Simulation summary

We ran DFT (PBEsol) on Zr₅Ag in P4/mmm and found that its lowest optical phonon frequency at Γ (imaginary shown as negative) is 66.19 cm⁻¹.
When Fe4Pt4Ni in I4/mmm is calculated with MACE-MPA-0 (machine-learned potential), the lowest optical phonon frequency at Γ (imaginary shown as negative) is 73.58 cm⁻¹.
We ran DFT (PBEsol) on La₂FeAlO₆ in I4/m (remark: not the ground state) and found that its lowest optical phonon frequency at Γ (imaginary shown as negative) is -72.20 cm⁻¹.
When Ti₃MoC₃ in Cmcm is calculated with PET-OMAD-S (machine-learned potential), the lowest optical phonon frequency at Γ (imaginary shown as negative) is 151.3 cm⁻¹.